Q: What does rev-vdW-DF2 give for an ordered monolayer of the carboxylic acid C9H18O2 (R-COOH → RCOO* + ½ H2, R = octyl) on clean Rh(111) single-crystal surface (4.6 molecules per nm², 2 per cell) (remark: this kind of calculation missed its lab check)?
A: The monolayer height, measured from the uncoated surface's highest atom to the molecules' highest atom with H omitted is 10.8 angstrom.